First-principles data

compound; case; method; remark; lower end of the estimated range of log10 of the TiN(100) versus SiO2 uptake-rate ratio at 150 °C; lower end of the estimated range of log10 of the TiN(100) versus SiO2 uptake-rate ratio at 250 °C; lower end of the estimated range of log10 of the TiN(100) versus SiO2 uptake-rate ratio at 350 °C; upper bound on log10(r_TiN(100)/r_SiO2) at 150 °C; upper bound on log10(r_TiN(100)/r_SiO2) at 250 °C; upper bound on log10(r_TiN(100)/r_SiO2) at 350 °C
clean TiN(100) vs. a-SiO2 with 4.1 OH/nm²; "initial uptake of RuO4 after the inhibitor butanethiol (100 Pa; a layer with a one-molecule gap in each cell wherever it stays), partial pressure of the precursor: 10 Pa"; transition-state theory on r2SCAN+rVV10 (no better than guessing on published processes); "this method missed its lab check on sticking probabilities; first steps on ideal surfaces, not a film's selectivity; one patch of a glass that a learned potential made; the limits are for a further step that takes 1 s or no time; the slab has a lower form; this approach missed its lab check on selectivity; uptake on TiN(100) is rough"; 11.1; 9.3; 8.0; 23.1; 21.3; 20.0